At the MACE-MPA-0 (machine-learned potential) level, Cd₂Hg₂SSe₃ in Amm2, no. 38 shows a polycrystalline shear modulus in the Voigt-Reuss-Hill approximation of 12.89 GPa, a modulus of elasticity (Hill average) of 34.96 GPa, a highest phonon frequency at q = 0 for the cell used in the calculation of 231.8 cm^-1, an energy relative to the composition-weighted average of Cd₄SSe₃ and Hg₄SSe₃ in their Amm2 forms of 3.315 meV atom⁻¹, a Poisson's ratio (Hill) of 0.356 and a longitudinal wave velocity of the polycrystalline aggregate of 3.034 km/s.
According to r²SCAN, V₅O₁₂ in P1, no. 1 has a largest atomic spin magnetic moment of 0.627 Bohr magnetons.
At the rev-vdW-DF2 level, a two-dimensional (2D) nanosheet of NaH₂I in P2₁/m, no. 11 (thickness of 2 layers) shows an energy of cleavage of 0.08 J m-2.
At the HSE level, CaTl2PbBr6 in R3 shows a calculated VBM–CBM gap of 4.42 eV.
According to optB88-vdW, neutral antisite Zr on the Hf sublattice (Zr_Hf) (site 1 of 3) in HfZrCN in P3m1, no. 156 (supercell of 36 atoms) has a mean density of states in a window of roughly ±0.4 eV centred on E_F of 0.228 states/eV per atom.
According to HSE, the (010) surface of Sr2IrGa2 in C2/m (4.3 Å film) (remark: doubtful: it includes the strain energy of another functional's geometry) has a surface formation energy of 0.61 J m-2.
At the r²SCAN level, Ti3Nb3Ta2C6 in Pm shows a formation energy of -0.79 eV atom⁻¹.
At the r²SCAN level, a (11-20)-oriented surface of TiAuAl in P6₃/mmc, no. 194 (film thickness 6.6 Å) shows a calculated VBM–CBM gap of 0.00 eV.
At the GGA-PBEsol level, a neutral Ta-site vacancy (V_Ta) in Ta₂W₃Mo₂ in C2/m, no. 12 (supercell of 28 atoms) shows a mean density of states in a window of roughly ±0.4 eV centred on E_F of 0.597 states/eV per atom.
At the OFR2 level, an Ag atom occupying a Rh lattice site (Ag_Rh) in BaRhIrSn₂ in P4/nmm, no. 129 (10% Ag-doped) shows a mean density of states in a window of roughly ±0.4 eV centred on E_F of 0.675 states/eV per atom.
At the GGA-PBEsol level, the (100) surface of GdRuSi in P4/nmm (4.2 Å film) shows a magnetic moment per atom of 2.37 μB per atom.
According to GGA-PBEsol, Mg₃PtAu₂ in P4/mmm, no. 123 has a bulk modulus of 104 GPa.